Simulation summary

| formula | symmetry | system | functional | remark | result |
|---|---|---|---|---|---|
| gaseous ZnMe2(NCMe) | - | name: (acetonitrile)dimethylzinc | ωB97M-V//ωB97X-D3(BJ) | not checked against measurements; the ion is at best metastable | VDE of the anion 1.37 eV |
| zinc-blende BP | F-43m | interstitial Na, charge +1, no free-carrier scattering, 1e20 defects/cm³ | PBEsol (partly with r²SCAN force constants) + T-matrix and Boltzmann transport | the same calculation in r2SCAN missed its lab check on dopants that give free carriers | mean defect scattering rate of 1.5 THz phonons 0.058 ns⁻¹; mean defect scattering rate of 2 THz phonons 0.19 ns⁻¹; mean defect scattering rate of 3 THz phonons 1.1 ns⁻¹; mean defect scattering rate of 4 THz phonons 4.0 ns⁻¹; mean defect scattering rate of 6 THz phonons 39 ns⁻¹; mean defect scattering rate of 8 THz phonons 100 ns⁻¹ |
| clean Al(111) | - | surface Al atom (bonded to 2 Al, and to O and Mo of the adsorbate; 2.2 Å above the adsorbate-free surface's top heavy atom) beside the adsorbed product of the step MoO2Cl* → MoO2* + Cl* (earlier: MoO2Cl2 dissociates at its bond to Cl), 0.91 nm⁻² coverage | r²SCAN on r²SCAN+rVV10 geometries | the product may have lower forms | ground-state Bader charge of Al 0.90 e; Bader charge on core-ionised Al, counting the hole's positive charge 0.46 e |
| neutral complex [Ru(C$_6$H$_4$O$_2$)(OH)(H$_2$O)$_3$] in water | - | octahedral, doublet, ligand bound by 2 phenolic O; ligand, in any protonation state: catecholate | ωB97M-V/SMD//B3LYP-D4 with 12 explicit outer waters | - | intrinsic atomic orbital charge summed over the explicit outer waters 0.02 e |
| amorphous Al$_2$O$_3$ with 7.2×10¹⁴ OH/cm² | - | reaction Ru(tmm)(CO)3 → Ru(tmm)(CO)2* + CO (Ru(tmm)(CO)3 = tricarbonyl(trimethylenemethane)ruthenium) at a full inhibitor layer of (dimethylamino)trimethylsilane (bound by SiMe3(NMe2) + H* → SiC3H9* + C2H7N; 2.7 per nm²), less one molecule per cell,, 10 Pa gas pressure, 1.11 nm² cell | transition-state theory on r²SCAN+rVV10 | not checked against measurements; one patch of a glass that a learned potential made; the slab has a lower form; with estimated vibrations | activation energy for reaction out of the adsorbed state from the Arrhenius equation at 250 °C 1.69 eV; base-10 logarithm of the Arrhenius A factor for reaction from the adsorbed precursor state in s⁻¹ at 250 °C 13.0; log10 of the rate constant from the adsorbed state in s⁻¹ at 250 °C -3.3; log10 of the back-reaction rate constant in s⁻¹ at 250 °C 11.6; log10 of the reactive uptake coefficient at 250 °C -14.8 |
| an isolated pair of neutral Na and Sb atoms | - | lowest electronic state found, spin-unrestricted | scalar-relativistic r²SCAN | - | N$_α$ − N$_β$ at R = 1.1 Å 0.00; N$_α$ − N$_β$ at R = 1.2 Å 0.00; N$_α$ − N$_β$ at R = 1.3 Å 0.00; N$_α$ − N$_β$ at R = 1.4 Å 0.00; N$_α$ − N$_β$ at R = 1.5 Å 0.00; N$_α$ − N$_β$ at R = 1.6 Å 2 |
| a-SiO$_2$ with a surface Si-CH$_3$ concentration of 4.1 × 10¹⁴ cm⁻² | - | etch step (*O)3Si(CH3) + HF(g) + HF(g) → (*O)3SiF + CH4(g) + HF(g) (HF replacing CH3, with a second HF as the proton's relay), initial coordination shell of the reacting Si: 3 O at 1.61, 1.64 and 1.66 Å plus 1 C at 1.84 Å, scissile bond 1.84 Å, supercell area 1.45 nm² | r²SCAN+rVV10 | not checked against measurements; one patch of a glass that a learned potential made; one site of one small amorphous model | total adsorption energy of the two co-adsorbed reactants (negative for exothermic adsorption) -0.99 eV |
| SiMe3(NMe2) adsorbed on bare AlN(10-10) | - | adsorbed as the whole molecule, 1.08 per square nanometre | r²SCAN+rVV10 | at best metastable, as a reacted form is lower in r2SCAN+rVV10 | Bader net charge on the adsorbed molecule or its fragments -0.10 e; adsorption-induced vacuum level shift -1.01 eV |
| initially bare Ge(100), with buckled dimers (p(2×2)), after adsorbing 12.5 Cl per nm² | - | removal of one surface atom as GeCl4(g), 1.28 nm² cell | rev-vdW-DF2//r²SCAN+rVV10 | not checked against measurements; a rebuilt layer, which a real surface needn't reach; an upper bound | ΔE$_{rem}$ (minimum over sites found, any ligands supplied by the surface) 1.78 eV |
| aqueous [VO(C2H5NO2)(OH)2(H2O)2]⁺ | - | octahedral, singlet, ligand bound by 1 carboxyl O, protonated at amine N; ligand, in any protonation state: glycinate | ωB97M-V/SMD//B3LYP-D4 with 12 explicit outer waters | - | intrinsic atomic orbital charge summed over the explicit outer waters 0.32 e |
| gallium zinc oxide (amorphous, 1 Ga per 2 Zn) | - | O atom (bonded to 2 Ga and 2 Zn; 3.18 Å from the defect) at an O vacancy holding two H (charge +2; as one H on metal and a hydroxyl; the missing O was bonded to 2 Ga and 1 Zn; nearest metals Ga at 1.8 Å, Ga at 1.9 Å, Zn at 2.3 Å, Zn at 2.7 Å and Zn at 3.6 Å) | r2SCAN meta-GGA | such values missed their lab check; a learned potential made the glass | ¹⁷O C_Q -1.37 MHz; asymmetry parameter of the nuclear quadrupole interaction 0.66 |
| 3C-carborundum | F$\bar{4}$3m | Bi$_{\mathrm{C}}$ | r2SCAN meta-GGA | - | number of unpaired electrons (q = +2) 1; number of unpaired electrons (q = +1) 0.0; Bi site-projected magnetic moment inside the PAW augmentation sphere, defect charge +2 0.29 μB |
| Na$_2$Tl | C222$_1$ | crystal structure from r2SCAN, cell edges a, c, b in order of increasing length | LAK + Boltzmann transport with a constant relaxation time | the same calculation in r2SCAN missed its lab check on Hall coefficients for a constant mean free path | ordinary R$_H$ at 295 K (H ∥ a, low-field limit, negative if electron-like) -21.1 ×10⁻¹⁰ m³/C; ordinary R$_H$ (B ∥ b, B → 0, 295 K) -86.0 ×10⁻¹⁰ m³/C; weak-field ordinary Hall constant at 295 K for a c-axis field (positive if hole-like) -139 ×10⁻¹⁰ m³/C; low-field ordinary Hall constant at 295 K, averaged over field directions (positive if hole-like) -82.2 ×10⁻¹⁰ m³/C |
| a free-standing (001) film of 4 cation layers cut from polar orthorhombic (Pca21) ZrO2 | - | polar axis c, with 2 H2O taken up on each face and 1 × (H⁺ taken off on the positive face and H⁺ added on the negative face) per 27 Å² cell | PBEsol on r²SCAN+rVV10 geometries | not checked against measurements | surface formation energy (mean of both faces, relative to the crystal and free H2O at 0 K) -0.3 J m-2; energy with respect to the bulk monoclinic (P21/c) phase and isolated H$_2$O at 0 K -67.3 meV per cation; bulk energy of the parent phase with respect to monoclinic P21/c bulk 52.3 meV per cation |
| an O vacancy with added Cl near the interface of amorphous SiO2 on amorphous InGaZnO4 | - | 0.8 Å into the amorphous InGaZnO4 from interface 1 | TASK | one site in one model; one charge is only metastable; the glass itself may hold the carrier; the same calculation in HSE06 missed its lab check | +3/+2 trap level above the valence band edge of amorphous InGaZnO$_4$ -0.86 eV; +2/+1 trap level above the valence band edge of amorphous InGaZnO$_4$ -0.47 eV |
| isolated S adatom on Co(0001) | - | - | RPBE | - | d(ad–Co), shortest, most stable site 2.21 Å; adatom height at the lowest-energy site, relative to the outermost atom of the clean surface 1.66 Å; atoms-in-molecules (AIM) charge at the lowest-energy site -0.61 e; adatom local spin magnetic moment, magnitude, by Hirshfeld analysis at the energetically most favorable site 0.08 μB; ΔE(hcp − fcc) -0.039 eV |